Computed values

Q: What does SCAN give for Zr3S2Se4 [P3m1] (remark: doubtful: it includes the strain energy of another functional's geometry)?
A: The formation energy is -1.6 eV/atom.

Q: What does HSE give for GaSc4N5 [Immm] (remark: doubtful: it includes the strain energy of another functional's geometry)?
A: The formation energy is -1.7 eV/atom.

Task: estimate the r²SCAN result for CrFrSe2 [R-3m].
Answer: formation energy -1.0 eV/atom

Task: estimate the GGA-PBEsol result for Ni3Al [P63/mmc].
Answer: formation energy -0.4 eV/atom
When Ni3Al (cubic, Pm-3m) is measured, the formation enthalpy is -153.1 kJ/mol (298 K).

Task: estimate the HSE result for ZnSn2O3 [Pmn21].
Answer: formation energy -1.2 eV/atom

Task: estimate the MACE-MPA-0 (machine-learned potential) result for B8C4Se3S [C2].
Answer: formation energy 0.1 eV/atom

Task: estimate the GGA-PBEsol result for Ta3S4 [P63/m].
Answer: formation energy -1.1 eV/atom

Q: What does HSE06+D3(BJ) give for a freestanding sheet of In2Sb2S3Te3 [Pm] (1 monolayer) (remark: doubtful: it includes the strain energy of another functional's geometry)?
A: The formation energy is -0.2 eV/atom.

Q: What does r²SCAN+SOC give for PtY2Si [P21/m] (remark: doubtful: it includes the strain energy of another functional's geometry)?
A: The formation energy is -1.1 eV/atom.

Task: estimate the HSE result for La2AgP2O [C2/m].
Answer: formation energy -1.8 eV/atom

Task: estimate the r²SCAN+D3(BJ) result for a freestanding sheet of La2SeF2Cl2 [R-3m] (1 monolayer).
Answer: formation energy -3.4 eV/atom

Task: estimate the rVV10 result for SnVS4 [C2/m].
Answer: formation energy -0.7 eV/atom

Task: estimate the N12 result for Zn6Hg4Cd2Te9Se3 [Fmm2] (remark: doubtful: it includes the strain energy of another functional's geometry).
Answer: formation energy -0.3 eV/atom

Q: What does r²SCAN give for SnGeO4 [C2/m]?
A: The formation energy is -1.7 eV/atom.

Q: What does BEEF-vdW give for Zn2VO4 [Fd-3m] (remark: doubtful: it includes the strain energy of another functional's geometry)?
A: The formation energy is -1.8 eV/atom.

Task: estimate the vdW-DF-C09 result for Pt3TeSe3S2 [Cm] (remark: doubtful: it includes the strain energy of another functional's geometry).
Answer: formation energy -0.4 eV/atom

Q: What does SevenNet-l3i5 (machine-learned potential) give for Zn4AuPt3 [P4/mmm]?
A: The formation energy is -0.5 eV/atom.

Task: estimate the GGA-PBEsol result for Ca2GeS4 [Fddd].
Answer: formation energy -1.4 eV/atom

Q: What does GGA-PBEsol give for SnGa4Sb2S [Fmm2]?
A: The formation energy is -0.1 eV/atom.

Task: estimate the LDA result for Cu2NiAlTe4 [I-42m] (remark: doubtful: it includes the strain energy of another functional's geometry).
Answer: formation energy -0.1 eV/atom

Task: estimate the PET-OMat-S (machine-learned potential) result for Ag2Au3In5Ni2 [Imm2].
Answer: formation energy -0.1 eV/atom

Q: What does GGA-PBEsol give for CsHgBrI2 [P21/m]?
A: The formation energy is -1.1 eV/atom.

Q: What does MACE-MPA-0 (machine-learned potential) give for LaPt4CuGa2 [R-3m]?
A: The formation energy is -0.7 eV/atom.

Q: What does r²SCAN+SOC give for PtRh2 [Pnma] (remark: doubtful: it includes the strain energy of another functional's geometry)?
A: The formation energy is 0.0 eV/atom.

Task: estimate the GGA-PBEsol result for Ag3AuCu2Ga4 [Amm2] (remark: doubtful: it relaxed to a cell whose proportions differ from the given one's by over 8%).
Answer: formation energy 0.0 eV/atom

Q: What does r²SCAN+SOC give for AlHf4C2Se [P-6m2] (remark: doubtful: it includes the strain energy of another functional's geometry)?
A: The formation energy is -1.1 eV/atom.

Task: estimate the WC result for Ru3Zr2Hf [P-3m1] (remark: doubtful: it includes the strain energy of another functional's geometry).
Answer: formation energy -0.7 eV/atom

Q: What does HSE give for NiPtF2 [R-3m] (remark: doubtful: it includes the strain energy of another functional's geometry)?
A: The formation energy is -1.4 eV/atom.

Q: What does SevenNet-0 (machine-learned potential) give for GeGaF5 [C2/c] (remark: doubtful: it relaxed to a cell whose proportions differ from the given one's by over 8%)?
A: The formation energy is -2.3 eV/atom.

Q: What does HSE give for CuAg4 [P4/nmm] (remark: doubtful: it includes the strain energy of another functional's geometry)?
A: The formation energy is 0.1 eV/atom.

Task: estimate the LDA result for Zn6S5Se [C2] (remark: doubtful: it includes the strain energy of another functional's geometry).
Answer: formation energy -0.9 eV/atom

Q: What does GGA-PBEsol give for Zr2HfO [C2/c]?
A: The formation energy is -1.5 eV/atom.